Simulation summary

Ru3Ir2Co (P-3m1), (10-10) surface, 6.9 Å film by DFT (LDA) → net spin moment 0.22 μ_B/atom
AlAu₂Sr₂ (Fdd2) by HSEsol → calculated bandgap energy 0.00 eV
CdBa (110) (Pm3̄m), film thickness 14.7 Å by DFT-r2SCAN → average nearest-neighbour interatomic distance 3.579 Å, slab thickness between the outermost nuclei 12.07 Å, shortest nearest-neighbor distance 3.523 Å
TiHf₃N₄ (C2/m), neutral Hf vacancy (site 3 of 4), supercell size: 48 atoms by DFT-r2SCAN → average outward displacement of the defect's nearest neighbors 0.057 Å, largest host-atom relaxation distance 0.146 Å
AlNi₄La₂P₃ (P4̄m2), Hg on the Al site, on 1 of 4 sublattice sites by DFT-PBEsol → substitutional energy 1.58 eV
Ga₂S₂Te (R3̄m) by DFT (LDA) → lowest zone-centre optic mode frequency (negative when imaginary) 38.08 cm-1
SnTeS₄, 2D sheet by DFT-HSE06 → ionization potential (IP) 6.40 eV
NbRhO₄, (001) thin film, approximately 13 Å thick, indexed in the ordered unit cell, with S on the outermost O sites by HISS+SOC → calculated smallest direct gap 1.702 eV
LiGeBiTe3 (P3m1), (11-20) surface, 8.5 Å film by DFT-r2SCAN → γ_surf 0.24 J m⁻²
Ti3Cu2Al4 (C2/m), (010) surface, 8.5 Å film by DFT (LDA) (remark: doubtful: it includes the strain energy of another functional's geometry) → γ_surf 2.10 J m⁻²
In₂Ba₃As₂P₂ (Cm) by DFT-HSE06 → calculated bandgap energy 0.76 eV
Al₄CoSc₂Ge₂ (100) (I4/mmm), film thickness 8.0 Å by MS-B86bl → density of states N(E) averaged over approximately EF ± 0.2 eV 0.573 states/eV per atom